Au (space group Im-3m), (111) surface, 13.1 Å film by PBEsol => nearest-neighbor distance averaged over all atoms 2.736 Å, slab thickness between the outermost nuclei 11.72 Å, minimum nearest-neighbour distance 2.682 Å
Zn6S5Se (space group P3m1), As substituting for S (site 3 of 5), 1 in 20 by PBE => a-axis lattice constant 3.883 Å, unit-cell edge length c 19.18 Å, average distance from the impurity site to the 4 nearest atoms 2.427 Å, change in average atomic volume 0.727 %